First-principles data

Task: estimate the r2SCAN result for SrTi2SnO6 (P4/mmm).
Answer: cell parameter a 3.916 Å, unit cell dimension c 7.839 Å, mass per unit volume 5.499 g/cm^3, nearest-neighbor distance averaged over all atoms 2.119 Å, minimum first-shell distance around Sn 2.769 Å and maximum first-shell Sn–neighbour separation r_max 2.787 Å

Task: estimate the PBE result for ordered Na0.5Li0.5MnTe2 (Pm).
Answer: cell parameter a 7.413 Å, cell parameter along the b axis 4.331 Å, unit cell dimension c 7.469 Å, mass per unit volume 4.503 g/cm^3, nearest-neighbor distance averaged over all atoms 2.725 Å and conventional unit-cell parameter β 90.47 deg

Task: estimate the PBE+U result for SrCrBO4 (Ccc2).
Answer: cell parameter a 8.823 Å, cell parameter along the b axis 15.71 Å and unit cell dimension c 6.371 Å

Task: estimate the PBEsol result for Li3Cd (Fm-3m) (-1.5% uniaxial strain along [111]).
Answer: cell parameter a 6.547 Å, mass per unit volume 3.154 g/cm^3, nearest-neighbor distance averaged over all atoms 2.798 Å, minimum first-shell distance around Li 2.796 Å, maximum first-shell Li–neighbour separation r_max 2.848 Å and mean transverse strain ε_trans 0.328 %

Q: What does rev-vdW-DF2 give for GeZnSSe (P-6m2)?
A: The cell parameter a is 3.887 Å, the mass per unit volume is 3.893 g/cm^3 and the nearest-neighbor distance averaged over all atoms is 2.430 Å.

Task: estimate the PBEsol result for ordered Sn0.5Ge0.5Se0.5Te0.5 (Pmm2).
Answer: cell parameter a 4.154 Å, cell parameter along the b axis 5.924 Å, unit cell dimension c 4.474 Å, mass per unit volume 6.002 g/cm^3 and nearest-neighbor distance averaged over all atoms 2.821 Å

Q: What does PBE+U give for Li2CoCrF7 (C2/m)?
A: The cell parameter a is 12.47 Å, the cell parameter along the b axis is 7.368 Å, the unit cell dimension c is 6.995 Å and the conventional unit-cell parameter β is 123.9 deg.

Task: estimate the PBE result for Si5C3Ge2 (Imm2) (+2% uniaxial strain along [001]).
Answer: cell parameter a 3.165 Å, cell parameter along the b axis 18.19 Å, unit cell dimension c 4.790 Å, mass per unit volume 3.875 g/cm^3, nearest-neighbor distance averaged over all atoms 2.018 Å and minimum first-shell distance around C 1.918 Å

Task: estimate the PBE result for CoNi2Cu4 (Imm2) (+0.75% uniaxial strain along [010]).
Answer: cell parameter a 2.497 Å, cell parameter along the b axis 3.663 Å, unit cell dimension c 17.61 Å, mass per unit volume 8.876 g/cm^3, nearest-neighbor distance averaged over all atoms 2.476 Å and minimum first-shell distance around Co 2.464 Å

When PtSe2 (CdI2 type, P-3m1) at ambient pressure is measured, a = 3.732, c = 5.072 Å. When PtSe2 (P-3m1) at ambient pressure is measured, the density is 9.53 g/cm³.
Task: estimate the PBE+D3(BJ) result for 1T-platinum diselenide (P-3m1) (at 0.5 GPa).
Answer: cell parameter a 3.768 Å, unit cell dimension c 4.787 Å, mass per unit volume 9.959 g/cm^3, nearest-neighbor distance averaged over all atoms 2.524 Å, minimum first-shell distance around Se 2.524 Å and maximum first-shell Se–neighbour separation r_max 2.524 Å

Experiment gives CsI (CsCl type (B2), Pm-3m) at ambient pressure a = 4.56 Å (298 K). Experiment gives CsI (CsCl type, Pm-3m) at ambient pressure a density of 4.51 g/cm³.
Q: What does r2SCAN give for CsCl-type CsI (Pm-3m) (at 8 GPa)?
A: The cell parameter a is 4.172 Å, the mass per unit volume is 5.941 g/cm^3, the nearest-neighbor distance averaged over all atoms is 3.613 Å, the minimum first-shell distance around Cs is 3.613 Å, the maximum first-shell Cs–neighbour separation r_max is 3.613 Å and the relative volume change is -26.06 %.

Q: What does PBE give for NdLaCo10 (Pmmm)?
A: The cell parameter a is 3.943 Å, the cell parameter along the b axis is 5.006 Å and the unit cell dimension c is 8.751 Å.

Task: estimate the r2SCAN+D3(BJ) result for ordered WReS0.5Se3.5 (Pm) (+1.2% uniaxial strain along [100]).
Answer: cell parameter a 5.788 Å, cell parameter along the b axis 3.230 Å, unit cell dimension c 12.97 Å, mass per unit volume 9.075 g/cm^3, nearest-neighbor distance averaged over all atoms 2.475 Å and minimum first-shell distance around S 2.360 Å

When unstrained ScAl (CsCl type, Pm-3m) is measured, a = 3.45 Å (298 K).
Q: What does PBEsol give for B2 ScAl (Pm-3m) (+4.5% biaxial strain in the (111) plane)?
A: The cell parameter a is 3.440 Å, the mass per unit volume is 2.939 g/cm^3, the nearest-neighbor distance averaged over all atoms is 2.881 Å, the minimum first-shell distance around Sc is 2.881 Å, the maximum first-shell Sc–neighbour separation r_max is 3.011 Å and the lattice strain perpendicular to the (111) planes is -0.533 %.

Task: estimate the PBE result for ordered Hf0.25Ti0.75Si0.75Ge0.25 (Pm).
Answer: cell parameter a 5.110 Å, cell parameter along the b axis 3.709 Å, unit cell dimension c 6.688 Å, mass per unit volume 6.275 g/cm^3, nearest-neighbor distance averaged over all atoms 2.539 Å and conventional unit-cell parameter β 90.50 deg

Task: estimate the PBE result for MnFePtCo9 (P3m1) (-1% biaxial strain in the (0001) plane).
Answer: cell parameter a 5.031 Å, unit cell dimension c 6.265 Å, mass per unit volume 10.11 g/cm^3, nearest-neighbor distance averaged over all atoms 2.500 Å, minimum first-shell distance around Pt 2.516 Å and maximum first-shell Pt–neighbour separation r_max 2.570 Å

Q: What does PBEsol give for FePt2Ni3 (P4/mmm) (+1% biaxial strain in the (001) plane)?
A: The cell parameter a is 2.661 Å, the unit cell dimension c is 10.44 Å, the mass per unit volume is 13.98 g/cm^3, the nearest-neighbor distance averaged over all atoms is 2.530 Å, the minimum first-shell distance around Pt is 2.598 Å and the maximum first-shell Pt–neighbour separation r_max is 2.661 Å.

Q: What does r2SCAN give for ordered HgS0.25Se0.75 (P3m1) (+1.2% biaxial strain in the (0001) plane)?
A: The cell parameter a is 4.384 Å, the unit cell dimension c is 14.04 Å, the mass per unit volume is 7.612 g/cm^3, the nearest-neighbor distance averaged over all atoms is 2.651 Å, the minimum first-shell distance around Hg is 2.588 Å and the maximum first-shell Hg–neighbour separation r_max is 2.704 Å.

Task: estimate the PBEsol result for ordered SrHf0.5Zr0.5O3 (P4/mmm) (at 6 GPa).
Answer: cell parameter a 5.756 Å, unit cell dimension c 4.070 Å, mass per unit volume 6.662 g/cm^3, nearest-neighbor distance averaged over all atoms 2.199 Å and mean Zr-site bond distance (CN = 6) 2.041 Å

Q: What does r2SCAN give for ScAl2GaO6 (R3)?
A: The cell parameter a is 4.953 Å, the unit cell dimension c is 13.52 Å, the mass per unit volume is 4.591 g/cm^3, the nearest-neighbor distance averaged over all atoms is 1.898 Å, the minimum first-shell distance around Al is 1.858 Å and the maximum first-shell Al–neighbour separation r_max is 1.983 Å.

Task: estimate the PBEsol result for Li2Br3 (R-3c) (at 4 GPa).
Answer: cell parameter a 6.540 Å, unit cell dimension c 16.06 Å, mass per unit volume 4.247 g/cm^3, nearest-neighbor distance averaged over all atoms 2.495 Å, minimum first-shell distance around Br 2.495 Å and maximum first-shell Br–neighbour separation r_max 2.621 Å

Task: estimate the PBE result for FeNbO4 (iron(III) niobate) (F222).
Answer: cell parameter a 5.465 Å, cell parameter along the b axis 5.466 Å, unit cell dimension c 10.08 Å, mass per unit volume 4.691 g/cm^3 and nearest-neighbor distance averaged over all atoms 1.983 Å

Task: estimate the PBE result for GaVO4 (gallium vanadate) (I-4m2).
Answer: cell parameter a 3.677 Å, unit cell dimension c 10.05 Å, mass per unit volume 4.515 g/cm^3 and nearest-neighbor distance averaged over all atoms 1.892 Å

Task: estimate the LDA result for Ta3WC4 (C2/c) (+1.6% uniaxial strain along [100]).
Answer: cell parameter a 10.94 Å, cell parameter along the b axis 6.219 Å, unit cell dimension c 5.364 Å, mass per unit volume 14.97 g/cm^3, nearest-neighbor distance averaged over all atoms 2.187 Å and minimum first-shell distance around Ta 2.185 Å

Task: estimate the PBE result for ordered Mg0.5Zn0.5Se (P63mc) (+2.4% biaxial strain in the (0001) plane).
Answer: cell parameter a 4.247 Å, unit cell dimension c 13.32 Å, mass per unit volume 3.951 g/cm^3, nearest-neighbor distance averaged over all atoms 2.531 Å, minimum first-shell distance around Zn 2.488 Å and maximum first-shell Zn–neighbour separation r_max 2.565 Å

In experiments on Ti3O5 (C2/m), a = 9.75, c = 9.44 Å (on the paper's own axes). In experiments on unstrained Ti3O5 (monoclinic, C2/m), the density is 4.24 g/cm³ (X-ray density).
Task: estimate the r2SCAN result for Ti3O5 (trititanium pentoxide) (C2/m) (-0.5% biaxial strain in the (100) plane).
Answer: cell parameter a 9.800 Å, cell parameter along the b axis 3.811 Å, unit cell dimension c 9.278 Å, mass per unit volume 4.286 g/cm^3, nearest-neighbor distance averaged over all atoms 1.935 Å and minimum first-shell distance around O 1.870 Å

Task: estimate the PBEsol result for SnGeSi2O8 (Pmmm) (+1% uniaxial strain along [010]).
Answer: cell parameter a 2.862 Å, cell parameter along the b axis 6.261 Å, unit cell dimension c 6.305 Å, mass per unit volume 5.519 g/cm^3, nearest-neighbor distance averaged over all atoms 1.837 Å and minimum first-shell distance around Ge 1.908 Å

Task: estimate the PBEsol result for InGa2As3 (P3m1) (at 1.5 GPa).
Answer: cell parameter a 4.073 Å, unit cell dimension c 10.02 Å, mass per unit volume 5.527 g/cm^3, nearest-neighbor distance averaged over all atoms 2.461 Å and mean As-site bond distance (CN = 4) 2.499 Å

Task: estimate the r2SCAN result for ordered Sc1.5Al1.5YN4 (Cm).
Answer: cell parameter a 9.935 Å, cell parameter along the b axis 4.529 Å, unit cell dimension c 9.354 Å, mass per unit volume 4.578 g/cm^3, nearest-neighbor distance averaged over all atoms 2.066 Å and conventional unit-cell parameter β 119.4 deg

Q: What does PBE+U give for Zn2CrMn2O8 (Pmn21)?
A: The cell parameter a is 5.834 Å, the cell parameter along the b axis is 5.059 Å and the unit cell dimension c is 9.455 Å.

Q: What does PBEsol give for ordered Ge0.25Si0.75 (R3m) (-1.2% uniaxial strain along [0001])?
A: The cell parameter a is 3.889 Å, the unit cell dimension c is 75.07 Å, the mass per unit volume is 3.179 g/cm^3, the nearest-neighbor distance averaged over all atoms is 2.350 Å, the minimum first-shell distance around Si is 2.328 Å and the maximum first-shell Si–neighbour separation r_max is 2.386 Å.

Q: What does PBE give for AuAlSeTe (P3m1) (at 2 GPa)?
A: The cell parameter a is 4.292 Å, the unit cell dimension c is 6.935 Å, the mass per unit volume is 6.460 g/cm^3, the nearest-neighbor distance averaged over all atoms is 2.492 Å and the mean first-shell distance ⟨R⟩ for the Al site is 2.335 Å.